crystal  symmetry  theory  theoretical energy gap [eV]
mullite-type Al2Ga2Bi2O9  -  r2SCAN  3.54
Au2CuNi  Cmmm  r2SCAN  0.00
PdLi2P2O7  Imma  HSE06  2.96
Zr3YF15  P-1  HSE06  8.11
TeSe2  R-3m  HSE06  0.44
C6H6N4O8  P-1  HSE06  4.55
ordered K2.5Na0.5P  P63/mmc  HSE06  0.72
NpTl5S4  C2/m  HSE06  0.26